rev-vdW-DF2 predicts that the band of the Si-O stretch of OH bonded to Si and Y (one mode per cell) at the reacting site before the step Y-O-H* + HfCl4 → Y-O-HfCl3* + HCl (earlier: YCp3 binds at O-H and loses Cp as CpH, then H2O replaces the grafted group's Cp with OH, releasing CpH (twice)) on α-cristobalite SiO2(101) with 4.9 single silanols per nm² (1.6 nm² cell) (remark: not checked against measurements; one OH had gained or lost an atom beforehand, which the equation doesn't show) has an IR intensity per cell with the field normal to the surface of 48 km/mol.